Calculated properties

When the entrance-channel complex of the gas-phase HfHF3 + BH3 → HfH2F2 + BH2F exchange reaction (singlet state) is calculated with ωB97X-D3(BJ), the Hf-F internuclear distance for the bond broken in going from reactants to products is 1.90 Å, the bond order (Mayer) of the Hf–F bond broken on going from reactants to products is 1.03, the B-H internuclear distance for the bond broken in going from reactants to products is 1.25 Å, the bond order (Mayer) of the B–H bond broken on going from reactants to products is 0.69, the distance between the Hf and H atoms that become bonded in the reaction is 2.15 Å and the Hf-H Mayer bond order (bond formed by the reaction) is 0.27. We ran r²SCAN on O vacancy with added S near the amorphous HfO2/amorphous InGa3Zn2O8 interface (0.7 Å from interface 1 on the amorphous InGa3Zn2O8 side) (remark: one site in one model; a nearby site is lower; a lower state of another sort isn't counted; a lower structure may be missing; includes a wider rearrangement of the stack; an unsure charge correction; not checked against measurements) and found that its Eb(S) at EF = EV of a-InGa3Zn2O8 (vs. free S atom, Eb > 0 means bound) is 9.49 eV and its binding energy of S relative to a free S atom (positive if bound), Fermi level at midgap of amorphous InGa3Zn2O8 is 6.07 eV. We ran ωB97M-V/SMD//B3LYP-D4 with no outer waters on [Co(CH2N5)(OH)(H2O)4]⁺ in aqueous solution (octahedral, singlet, ligand bound by 1 ring N; ligand, in any protonation state: 5-aminotetrazolate) (remark: a structure keeps a stray imaginary mode) and found that its orbital energy of the HOMO is -8.962 eV, its lowest unoccupied MO energy (orbital may be spatially diffuse) is -0.322 eV, its Gibbs energy of solvation in a continuum solvent is -360.7 kJ/mol and its electric dipole moment μ (centre-of-mass origin) is 11.72 D. We ran transition-state theory with Eckart tunneling on ωB97M-V//ωB97X-D3(BJ) on the exchange reaction HfI4(g) + SiH(CH3)3(g) → HfHI3(g) + SiI(CH3)3(g) (remark: not checked against measurements) and found that its log10 of the high-pressure-limit rate constant (cm³ molecule⁻¹ s⁻¹) at 100 °C is -27.9, its log10 of the high-pressure-limit rate constant (cm³ molecule⁻¹ s⁻¹) at 200 °C is -25.2, its log10 of the high-pressure-limit rate constant (cm³ molecule⁻¹ s⁻¹) at 300 °C is -23.4 and its log10 of the high-pressure-limit rate constant (cm³ molecule⁻¹ s⁻¹) at 400 °C is -22.1. We ran PBE0-D3(BJ)/SMD//B3LYP-D4 on the aqueous cleavage of the Si-Si bond of SiH2(OH)-SiH3 (a cluster model of silicon) by HF2⁻ with NH4⁺ (3 further explicit waters, etchant at 1 mol/L, its parts already together, an alternative to the lowest path found, associative path) (remark: this method missed its lab check) and found that its largest free energy barrier at 25 °C measured from the reactants or any preceding minimum is 83.4 kJ/mol. We ran r2SCAN on HSE06 geometries on a complex of a Ti dopant on a Hf site and an Y dopant on a Hf site in ordered Hf0.5Zr0.5O2 [Pc, monoclinic] (ferroelectric orthorhombic phase with alternating (001) planes of Hf and Zr, q = 0, S = 1/2, near-C1 symmetry) (remark: a lower, rearranged state exists) and found that its integrated spin density summed over all Hf sites is -0.01 electrons, its integrated spin density summed over all O sites is 1.05 electrons, its integrated spin density summed over all Ti sites is -0.03 electrons, its integrated spin density summed over all Y sites is 0.00 electrons and its integrated spin density summed over all Zr sites is -0.01 electrons. We ran r2SCAN+rVV10 on a free-standing fluorite (Fm-3m) CeO2(111) slab with 5 cation layers (51 Å² surface cell, 3 HF added to each of the top and bottom faces) (remark: not checked against measurements) and found that its surface stress along the 7.67 Å cell edge (tensile positive) is -0.40 N/m, its in-plane surface stress normal to the 7.67 Å lattice vector (positive = tensile) is -0.46 N/m and its unsigned shear surface stress along the cell's 7.67 Å side is 0.00 N/m. When the reaction SiH4* + I* → SiH3* + HI* on Si-terminated tetragonal MoSi2(112) precovered with 5.6 I per nm² (lateral cell area: 1.24 nm²) is calculated with harmonic transition-state theory on r2SCAN+rVV10//rev-vdW-DF2 (remark: the same calculation in rev-vdW-DF2 missed its lab check on clean surfaces' barriers; the surface itself rearranges; the search may have missed a lower arrangement of the layer), the log10 of the reverse reaction rate per site in s⁻¹ at unit coverages and 300 °C is 3.8. When the aqueous cleavage of the Si-B bond of SiF3-BH3⁻ (a cluster model of boron-doped silicon) by OH⁻ (3 further explicit waters, etchant at 1 mol/L, associative path) is calculated with DLPNO-CCSD(T)/CBS//B3LYP-D4 plus ωB97M-V/SMD solvation (remark: this method missed its lab check; the change with temperature is unreliable; continuum solvation is poor at so high a charge), the decadic logarithm of the Eyring–Polanyi rate per bond in s⁻¹ at 80 °C with etchant at 1 mol dm⁻³ is -6.6. When diamond (Fd-3m structure) in which germanium substitutes for 3.12% of the carbon atoms (5.5×10²¹ impurities per cubic centimeter) (periodic charge-neutral doping, pristine r2SCAN lattice constants, SOC not included) is calculated with HSE06 on r2SCAN geometries (remark: not checked against measurements), the doping-induced shift of the lowest sublevel of the split valence band edge is -2.058 eV, the spectral weight in the lowest-energy level arising from valence band edge splitting is 10 %, the dopant-induced energy shift of the second-lowest-lying state split from the valence-band edge is 0.342 eV and the spectral weight (SW) of the second lowest of the levels split from the top of the valence band is 85 %. We ran r2SCAN+rVV10 on a free-standing (100) slab of polar orthorhombic (Pca21) HfO2 with 6 cation layers (1×2 surface cell, polar axis c, bare, 1 La and 1 F replacing Hf and O respectively per 51 Å² cell, dopants one cation layer beneath the surface) (remark: not checked against measurements) and found that its lanthanum dissolution energy (hexagonal La2O3 + HF in, monoclinic HfO2 + H2O out) is -0.459 eV per La and its E_vac offset change vs. undoped film (dopant-side face − far face) is -0.33 eV. We ran HSE06 on a Ta dopant on a Hf site in ferroelectric orthorhombic hafnium oxide (charge 0, spin 1/2, about C1 symmetry, nucleus: Hf with 7 O at 2.04 to 2.23 Å, 3.5 Å from the atom with the most spin) (remark: hardly checked against measurements for such a metal; the electron may be partly the host's own; the isotropic part lacks core polarization) and found that its ¹⁷⁷Hf principal hyperfine coupling constant (smallest in magnitude) is 7.42 MHz, its intermediate-magnitude principal value of the ¹⁷⁷Hf hyperfine tensor is 7.95 MHz and its hafnium-177 hyperfine interaction tensor eigenvalue farthest from zero is 8.49 MHz. When heavily Mg-doped GaAlAs2 (P-4m2) with 6.25% substitution on the Al sublattice (6.8×10²⁰ cm⁻³) (ordered alloy supercell, periodic charge-neutral doping, pristine r2SCAN lattice constants, SOC not included) is calculated with LAK on r2SCAN geometries (remark: the same calculation in HSE06 missed its lab check), the computed Δ(EC − EV) of the pristine host with the same density p of jellium-compensated holes is 0.009 eV, the absorption-edge upshift ΔE (undoped host + jellium, same hole concentration p) is 0.226 eV, the optical effective mass m*_opt of the dopant-free host with as many holes and a uniform neutralizing background is 0.500 m_0 and the unscreened Drude plasma frequency of the pure host with equivalent jellium-compensated hole doping is 1.37 eV. When a Hg dopant on a Si site in β-silicon nitride (charge -1, spin 1/2, about Cs symmetry, nucleus: N with 2 Si at 1.68 to 1.69 Å and 1 Hg at 2.16 Å, with the most spin) is calculated with r2SCAN on HSE06 geometries (remark: in a test radical the isotropic part was over 25% off the all-electron value), the ¹⁴N isotropic hyperfine coupling constant is 39.9 MHz and the axial part b of the ¹⁴N hyperfine interaction (A∥ = a_iso + 2b) is 22.1 MHz. We ran PBEsol ΔSCF on r2SCAN+rVV10 geometries on a C atom (bonded to 3 H and C) of intact adsorbed acetic acid on clean 4H-SiC (11-20) (coverage = 0.93/nm2) (remark: not checked against measurements; at best metastable, as a reacted form is lower) and found that its C 1s core-level shift with respect to C bound to 3 H and another C in gaseous AcOH is -1.54 eV. When an N atom (bonded to 2 H and C) of intact adsorbed aniline on clean Si(111)(2×2), adatom–rest-atom model (coverage = 0.65/nm2) is calculated with r2SCAN ΔSCF on r2SCAN+rVV10 geometries (remark: the real surface's full reconstruction is left out), the N 1s core-level binding energy (CLBE, from the surface's pre-adsorption vacuum level, aligned to one measured peak) is 404.22 eV.